First-principles data

RPBE//rev-vdW-DF2 predicts that CH₂C(O)CHC(CH₂)O* → CH₂C(O)CHC(CH)O* + H* on Mo(111) has an activation barrier from the adsorbed reactant of 0.99 eV.
LAK on r²SCAN geometries predicts that an O atom (bonded to 1 In, 1 Ga and 2 Zn; to 1 Ga and 2 Zn without the defect; 3.91 Å from the defect) at interstitial H (charge -1; as H on metal; nearest metals Zn at 1.7 Å, Ga at 1.8 Å, Ga at 3.0 Å, Zn at 3.3 Å and Ga at 3.3 Å) in amorphous InGaZnO4 (cooled at 3 K/ps) (remark: such values missed their lab check; a learned potential made the glass; usually not the lowest form at this charge; includes a lasting rearrangement of the glass) has a quadrupole coupling C_Q of ¹⁷O of 2.74 MHz.